DFT results

Calculations on Al2 As10 Au3 Ga1 Li10 Zn4 (C222, No. 21) (wavelength: 780, thickness: 2500, diameter: 30, bias: 5, gap: HSE06, bands: semilocal) with a photodiode's simulation (drift-diffusion, with HSE06's gap and AMSET on r2SCAN's bands) yield a photodiode 3 dB bandwidth of 21.69 GHz, a photodiode quantum efficiency (QE) at 780 nm of 100 %, a product of 3 dB bandwidth and QE of 21.69 GHz and a saturation current density J_sat of 2590.3 A/cm².
With Boltzmann equation in r2SCAN, we obtain for ScSbO4 (P2/c) (temperature: 300) an average lattice thermal conductivity at room temperature (r2SCAN) of 15.9 W/mK, a lattice thermal conductivity along the least conductive direction at room temperature (BTE, r2SCAN) of 14.57 W/mK, a κph anisotropy ratio (max/min, 300 K, r2SCAN-BTE) of 1.24, a mean phonon Γ/ω at room temperature (r2SCAN BTE) of 1.01 % and a relative coherence contribution to the lattice thermal conductivity at room temperature (BTE, r2SCAN) of 2.07 %.
With r²SCAN, we obtain for a (210) slab of C15 CuBe2 a specific surface energy of 2.58 J m-2.
Calculations on a (22-1) slab of K1 Mo1 O5 Sb1 (P21/c, No. 14) with r2SCAN+rVV10 yield a specific surface energy of 0.48 J m-2.
Calculations on C4 La1 Sr1 (P2/c, No. 13) with r²SCAN yield a polarization contrast in reflectance at 633 nm of 32 points, an average interband ε2 from 800 to 2500 nm of 6.7, a volume-normalized absorption cross-section of a small spherical particle in water, averaged over λ = 700–1350 nm of 36.6 μm² per μm³ and a volume-normalized absorption cross-section of a small spherical particle in water, averaged over λ = 400–700 nm of 11.2 μm² per μm³.
With r²SCAN, we obtain for H8 Li6 Rh1 (Fm-3m, No. 225) a total magnetic moment per atom of 0.00 μB/atom.
With anisotropic Eliashberg theory in r2SCAN, we obtain for Mo4TcSiB2 (Fmm2) an anisotropic Eliashberg Tc (r2SCAN, with any spin-orbit correction) of 12.9 K.
Calculations on S4 Sn3 (Pm-3m, No. 221) with r2SCAN+rVV10 yield a total magnetic moment per atom of 0.00 μB/atom.
Calculations on Ge1 In1 Ni3 Si1 (P-6m2, No. 187) with r²SCAN yield a ρ of 7.61 g/cc, an E_hull (compound itself excluded from the hull) of 29 meV atom⁻¹, a crystal binding energy relative to isolated atoms of 4.48 eV per atom and a DOS at the Fermi level of 0.26 per eV per atom.
Calculations on cubic CoO (Fm-3m, No. 225) with r2SCAN+U yield a ρ of 6.43 g/cc and an E_hull (compound itself excluded from the hull) of -68 meV atom⁻¹. In the lab, it shows a density of 6.45 g/cm³ (halite, calculated from molar volume).
With r²SCAN, we obtain for O24 Te7 W1 (P-1, No. 2) a ρ of 6.38 g/cc, an E_hull (compound itself excluded from the hull) of 18 meV atom⁻¹ and a crystal binding energy relative to isolated atoms of 3.96 eV per atom.
With r²SCAN, we obtain for Al3 Cu9 Si1 (P-43m, No. 215) a principal plasma energy ratio ħω_p,mid/ħω_p,max of 1, an α_sol (flat surface) of 32 %, a light transmittance τv of a layer of thickness 10 nm under daylight illumination of 20 %, a plasmonic FOM (−Re ε/Im ε) at 633 nm of 0.41, a reflectance (633 nm) of 65 % and a polarization contrast in reflectance at 633 nm of 0 points.
With r²SCAN, we obtain for LiGaGeO4 (P4122) (temperature: 300) a c-axis κ_lat at room temperature from first-principles Boltzmann transport (r²SCAN) of 13.59 W/mK.
Calculations on a (110) slab of ordered CdSe1.5S0.5 (Pm, No. 6) with r2SCAN+rVV10 yield a specific surface energy of 0.40 J m-2.
With r²SCAN, we obtain for Al3 Cu3 Zn5 (R3m, No. 160) a bulk elastic modulus of 110 GPa.
Calculations on Al1 Li1 Ni3 O8 (R-3m, No. 166) with r2SCAN+U yield a bulk elastic modulus of 135 GPa.
With r²SCAN, we obtain for two-layer pseudowollastonite (CaSiO3) (C2/c) a ρ of 2.93 g/cc, an E_hull (compound itself excluded from the hull) of 17 meV atom⁻¹ and a crystal binding energy relative to isolated atoms of 6.30 eV per atom. In experiments on it, the density is 2.905 g/cm³ (α, pseudowollastonite).
With r²SCAN, we obtain for the (001) surface of Ta5NbRe4 (P4/mmm) a specific surface energy of 3.57 J m-2.
With PBEsol+DMFT at 600 K with no U on the anions, paramagnetic, at long wavelengths, we obtain for SrCo2(AsO4)2 (P-1) a zero-frequency electronic refractive index n(0) within DMFT of 1.90.
Calculations on Mg2In3AlO8 (C2/m) with HSE yield a calculated smallest direct gap of 3.50 eV and a calculated band gap with SOC of 3.36 eV.
Calculations on As2 Hf1 O7 (P63/m, No. 176) with a calculation of effective masses (r2SCAN on HSE06's structure, without spin-orbit coupling) yield a splitting between the top two valence bands at the VBM of 0.00 eV.
Calculations on Ag9 Si2 Zn2 (I-43m, No. 217) with r²SCAN yield a total magnetic moment per atom of 0.00 μB/atom.
Calculations on zinc-blende BeSe (temperature: 300, mass of: Be, mass: 1.0) with Boltzmann equation in r2SCAN+rVV10, with Be's mass set to 1 yield a wave-like tunneling fraction of the lattice thermal conductivity at room temperature from the Boltzmann transport equation in r2SCAN with the mass of one element altered of 0.38 %, a four-phonon contribution to the total scattering rate of heat-carrying phonons at room temperature with one element's mass modified (BTE, r2SCAN) of 1.6 %, a Λ50 at room temperature (phonon BTE, r2SCAN, mass of one element changed) of 252.2 nm, a lattice thermal conductivity along the a axis at room temperature from the Boltzmann transport equation in r2SCAN with the atomic mass of one element changed of 135.69 W/mK, a b-axis lattice thermal conductivity at room temperature (BTE, r2SCAN) with the atomic mass of one element changed of 135.69 W/mK and a c-axis lattice thermal conductivity at room temperature from the Boltzmann transport equation in r2SCAN with the atomic mass of one element altered of 135.69 W/mK.
With HSE, we obtain for Ga1 Ge1 Nb1 O6 (P-421m, No. 113) a ΔEf of -2.10 eV per atom.
With ensemble Monte Carlo (on r2SCAN's valleys corrected by HSE06), we obtain for Ge1 Li2 S3 (Imm2, No. 44) (remark: with couplings borrowed from higher states, still rising where the simulation ends) a maximum electron drift velocity of 1.48 10⁷ cm/s.
Calculations on ordered Hf2Te0.5S0.5 (P63/mmc, No. 194) with r²SCAN yield a calculated energy band gap of 0.00 eV.
With r²SCAN, we obtain for Mn9 S16 Zn7 (P-4, No. 81) a volume of 20.6 Å³/atom.
Calculations on Ca3 Sb2 (Pnma, No. 62) with r²SCAN yield a total magnetic moment per atom of 0.00 μB/atom.
Calculations on Al2 C1 N2 W1 (P3m1, No. 156) with r²SCAN yield a width of the transparency window above the lowest plasmon of 0.00 eV, a width of the hyperbolic energy window of 0.69 eV, a C* value in CIELAB colour space of 11, a lightness index L* of 51, a colour coordinate a* of 10 and a b* color value (+ yellow, − blue) of -5.
With r²SCAN, we obtain for Al1 Na1 Te2 (I4/mcm, No. 140) a r2SCAN electronic dielectric constant of 6.62.
With r2SCAN's bands fitted to HSE06's (with spin-orbit coupling), we obtain for Ag3 Se4 Ta1 (P-43m, No. 215) (temperature: 900, bands: hse06, carriers: electrons, doping: 19) an E_CBM − E_VBM of the bands used (HSE06+SOC) of 2.45 eV.
With PBEsol, with HSE06's band energies, we obtain for r-BN (carriers: holes) a thermopower magnitude at a hole density of 10¹⁸ cm⁻³ from the same model of 650 uV/K and a density of states effective mass m*d of holes from HSE06 bands of 6.09 mₑ.